{"compound": "a-GaF3", "system": "ligand transfer F* + SiHCl(CH3)2 → Cl* + SiHF(CH3)2, which hands Cl to a top Ga atom (originally bonded to 5 F), 1.39 nm² cell", "method": "transition-state theory on r2SCAN+rVV10", "remark": "this method missed its lab check on barriers; one site of one small amorphous model", "log10 r (r in s⁻¹ per free site) from the gas phase at 1 Torr, 150 °C": 3.9, "log10 r (r in s⁻¹ per free site) from the gas phase at 1 Torr, 250 °C": 3.2, "log10 r (r in s⁻¹ per free site) from the gas phase at 1 Torr, 350 °C": 2.7, "base-10 logarithm of the forward rate constant in s⁻¹ at 150 °C, with the adsorbed state as the initial state": 9.1, "base-10 logarithm of the forward rate constant in s⁻¹ at 250 °C, with the adsorbed state as the initial state": 9.7, "base-10 logarithm of the forward rate constant in s⁻¹ at 350 °C, with the adsorbed state as the initial state": 10.1}
{"compound": "CaO(100) at zero adsorbate coverage", "system": "reaction Ca* + 2 HCl(g) + TMEDA(g) → Ca vacancy holding 2 H + CaCl2(TMEDA)(g) (TMEDA = tetramethylethylenediamine) at a top Ca atom (originally bonded to 5 O), 1.37 nm² cell", "method": "ωB97M-V//r2SCAN+rVV10", "remark": "not checked against measurements", "energy of the overall reaction per atom removed [eV]": -1.87}
{"compound": "Si", "system": "S–N complex (S_Si–N_Si), in its lowest form at each charge", "method": "DFT-HSE06", "donor level (+/0) above E_v [eV]": 1.06, "pressure dependence of the (+1/0) level above E_V, d(E_T − E_V)/dP [meV/GPa]": -10, "d(E_C − E_T)/dp, +1/0 level [meV/GPa]": -8}
{"compound": "reaction N2H4* → 2 NH2* on Ru(10-15) precovered with 2.2 tmm per nm²", "system": "1.35 nm² cell, tmm: trimethylenemethane", "method": "rev-vdW-DF2", "remark": "this method missed its lab check on clean surfaces' barriers; the layer has a lower arrangement that the search missed; counts from the reactant's rearranged layer; the search may have missed a lower arrangement of the layer", "E_a,rev (from separately adsorbed products) [eV]": 2.97, "TS energy shift, covered minus clean surface, gas-referenced [eV]": 0.43}